First-principles data

Fe2BiSbO6 (Cm), (100)-plane biaxial strain: -2% by GGA-PBE -> magnetic moment per atom 0.98 μ_B/atom